La2NiGaO6 (space group C2/m, no. 12), ferromagnetic order by vdW-DF2 → total magnetic moment per atom 0.10 μB/atom
MgSnO3 (space group P4mm, no. 99), fixed MgTiO3 cell by r2SCAN+rVV10 → theoretical energy band gap 2.25 eV [experiment: MgSnO3 (phase not stated): optical gap = 3.38 eV (film, direct allowed, spray-deposited from 1:1 Mg:Sn solution, annealed at 500 C, Tauc plot)]
BaSeBr (space group Immm), on the lattice of BaSBr by HSE06 → theoretical direct band gap 2.845 eV
Sr2HfFeO6 (space group Fm-3m) by CHGNet 0.3.0 (machine-learned potential) → bulk modulus K 120 GPa
cubic perovskite BaSiO3 by MS2 (remark: doubtful) → hole eff. mass (directional harmonic avg.) 0.899 m_e
FePtAl2 (space group P4/mmm, no. 123) by HSE12s → density of states N(E) averaged over approximately E_F ± 0.2 eV 0.184 states/eV per atom, average Fermi velocity 7.013 10⁵ m/s, G_H 103.0 GPa, modulus of elasticity (Hill average) 264.6 GPa, single-crystal elastic constant C11 281.1 GPa, single-crystal elastic constant C12 197.3 GPa
Ni2HgGa (space group P42/mmc) by PBEsol → enthalpy of formation -0.13 eV per atom
BaZn2O3 (space group Immm, no. 71) by PBEsol → isotropic aggregate V_S 2.849 km s⁻¹, Debye characteristic temperature from elastic data 402.7 K
Ta2Si (space group I4/mcm, no. 140), under uniaxial strain of +1.6% in the [100] direction by PBEsol → atomic volume 15.9 Å³/atom
Ti3NbSe3Te5 (space group P3m1) by r2SCAN+rVV10 → volumetric mass density 5.916 g/cm3, average distance from each atom to its closest neighbor 2.684 Å, lattice parameter along the a axis 3.644 Å, c 27.12 Å, ⟨d_NN⟩ (Nb site, 6-fold coordination) 2.717 Å
Cr8InGa (space group P4/m, no. 83) by r2SCAN → total magnetic moment per atom 0.00 μB/atom
Al5N3As2 (space group C2, no. 5) by vdW-DF2 → theoretical energy band gap 1.45 eV
Rb2CdGeSe4 (space group I-4, no. 82) by LAK → electron effective mass m* 0.32 m_e
La3Y2LuO9 (space group P3m1, no. 156), biaxially strained by -2.25% in the (10-10) plane by HSE12s → theoretical direct band gap 5.116 eV
CuAuAl2Se4 (space group I-4), at 4 GPa by HSE06 → (V − V_0)/V_0 -5.165 %
CsNa2SbSe4 (space group I-42m, no. 121), under uniaxial strain of +0.8% in the [100] direction by r2SCAN → theoretical direct band gap 1.971 eV